Simulation summary

TiNi4In3 (I4/mmm, #139) by r2SCAN → density of states N(E) averaged over approximately E_F ± 0.2 eV 0.407 states/eV per atom
Ge5Si4C (Imm2, #44), under biaxial strain of +1% in the (001) plane by r2SCAN → density of states N(E) averaged over approximately E_F ± 0.2 eV 0.055 states/eV per atom, energy relative to the unstrained structure 2.053 meV atom⁻¹, average in-plane stress (tensile positive) 1.761 GPa
Cs2NaNbOF5 (I4mm), +1% uniaxial strain along [110], other dimensions held by TM → density of states N(E) averaged over approximately E_F ± 0.2 eV 0.545 states/eV per atom
V2Mn (I4/mmm) by HSE06 → density of states N(E) averaged over approximately E_F ± 0.2 eV 0.374 states/eV per atom, average band velocity magnitude at E_F 5.844 10⁵ m/s
FeAl5 (P-62m, #189) by SCAN+rVV10 → density of states N(E) averaged over approximately E_F ± 0.2 eV 0.335 states/eV per atom, spin polarisation of the electronic states near the Fermi level 69.25 %, maximum site-projected spin moment 1.117 μB
Sc5HfLi4 (P4/mmm, #123), lattice fixed to that of Sc5HfCu4 by HSE06 → density of states N(E) averaged over approximately E_F ± 0.2 eV 0.910 states/eV per atom
Nb2CoCu (I4/mmm, #139), uniaxially strained by +3% along [110], zero transverse strain by PBEsol → density of states N(E) averaged over approximately E_F ± 0.2 eV 0.957 states/eV per atom, energy relative to the unstrained structure 12.92 meV atom⁻¹, stress along the uniaxial loading direction (positive for tension) 9.225 GPa
Sc6BC (P2/m) by PBEsol → density of states N(E) averaged over approximately E_F ± 0.2 eV 1.168 states/eV per atom
Sn7Si2C (R3m) by MS2 → density of states N(E) averaged over approximately E_F ± 0.2 eV 0.238 states/eV per atom
HfFePb2O6 (Fm-3m, #225) by TM → density of states N(E) averaged over approximately E_F ± 0.2 eV 0.412 states/eV per atom, spin polarisation of the electronic states near the Fermi level -100 %, maximum site-projected spin moment 1.594 μB
Y5N (R-3m, #166), -2.25% uniaxial deformation along [1-100] by r2SCAN-L → density of states N(E) averaged over approximately E_F ± 0.2 eV 1.070 states/eV per atom
Ti3Ni4 (I4/mmm, #139), lattice fixed to that of Ti3Pd4 by r2SCAN → density of states N(E) averaged over approximately E_F ± 0.2 eV 0.875 states/eV per atom, G_H 34.35 GPa, Young's modulus E in the Hill approximation 59.62 GPa, C11 78.68 GPa, C12 28.48 GPa, C13 -13.04 GPa
Ti4O5 (I4/m), +2% biaxial strain in the (001) plane by HSE06 → density of states N(E) averaged over approximately E_F ± 0.2 eV 0.328 states/eV per atom, energy relative to the unstrained structure 11.45 meV atom⁻¹, average in-plane stress (tensile positive) 8.620 GPa
Ca2RuPdZn (Imm2, #44) by vdW-DF2 → density of states N(E) averaged over approximately E_F ± 0.2 eV 0.549 states/eV per atom
Sc5PdZn4 (P4/mmm, #123) by HSE06 → density of states N(E) averaged over approximately E_F ± 0.2 eV 0.558 states/eV per atom
Fe2Co5Ni (I4/mmm) by BEEF-vdW → density of states N(E) averaged over approximately E_F ± 0.2 eV 0.961 states/eV per atom, spin polarisation of the electronic states near the Fermi level -69.05 %, maximum site-projected spin moment 2.676 μB
Sc3Al (Pm-3m, #221) by HSEsol → density of states N(E) averaged over approximately E_F ± 0.2 eV 1.080 states/eV per atom, average band velocity magnitude at E_F 3.361 10⁵ m/s, G_H 47.31 GPa, Young's modulus E in the Hill approximation 115.3 GPa, C11 114.2 GPa, C12 45.15 GPa
SrHgIn3 (I4mm, #107), lattice fixed to that of SrCuIn3 by r2SCAN → density of states N(E) averaged over approximately E_F ± 0.2 eV 0.244 states/eV per atom
MgLa3O (Pm-3m, #221), at 2 gigapascals by PBEsol → density of states N(E) averaged over approximately E_F ± 0.2 eV 0.748 states/eV per atom
PbVNO2 (P4/mmm), on the lattice of PbTaNO2 by rSCAN → density of states N(E) averaged over approximately E_F ± 0.2 eV 0.289 states/eV per atom, maximum site-projected spin moment 0.745 μB
TiV2Cr (Fm-3m, #225) by LDA → density of states N(E) averaged over approximately E_F ± 0.2 eV 1.721 states/eV per atom, average band velocity magnitude at E_F 3.461 10⁵ m/s
HfCoC2 (P4/nmm, #129) by SOGGA → density of states N(E) averaged over approximately E_F ± 0.2 eV 0.437 states/eV per atom
NbW2S6 (Cm), on the lattice of NbW2Se6 by HSE06 → density of states N(E) averaged over approximately E_F ± 0.2 eV 0.190 states/eV per atom
Hf3Ni2Si3Ge (Cm, #8) by r2SCAN-L → density of states N(E) averaged over approximately E_F ± 0.2 eV 0.340 states/eV per atom
NbMoPt6 (P4/mmm) by LDA (VWN) → density of states N(E) averaged over approximately E_F ± 0.2 eV 1.330 states/eV per atom, spin polarisation of the electronic states near the Fermi level 8.43 %, maximum site-projected spin moment 0.680 μB
CaAg (Pm-3m, #221) by HSE06 → density of states N(E) averaged over approximately E_F ± 0.2 eV 0.675 states/eV per atom, average band velocity magnitude at E_F 6.834 10⁵ m/s, G_H 14.91 GPa, Young's modulus E in the Hill approximation 38.98 GPa, C11 50.85 GPa, C12 25.13 GPa
ReB3 (rhenium triboride) (R-3m, #166) by LDA → density of states N(E) averaged over approximately E_F ± 0.2 eV 0.334 states/eV per atom
rock-salt aluminium phosphide (Fm-3m, #225) by HSE06 → density of states N(E) averaged over approximately E_F ± 0.2 eV 0.241 states/eV per atom, average band velocity magnitude at E_F 7.250 10⁵ m/s
Ga3AsBi2 (P4/mmm, #123) by N12 → density of states N(E) averaged over approximately E_F ± 0.2 eV 0.450 states/eV per atom
RuCu3Al6 (P3m1, #156) by PBEsol → density of states N(E) averaged over approximately E_F ± 0.2 eV 0.205 states/eV per atom, G_H 80.03 GPa, Young's modulus E in the Hill approximation 197.6 GPa, C11 229.0 GPa, C12 83.84 GPa, C13 50.58 GPa
CePtIn2 (Cmcm, #63) by PBEsol (remark: doubtful: the average over energy may be far from the value at the Fermi level itself, and can even change the other way) → density of states N(E) averaged over approximately E_F ± 0.2 eV 2.805 states/eV per atom
VWCN (P3m1, #156) by LDA → density of states N(E) averaged over approximately E_F ± 0.2 eV 0.552 states/eV per atom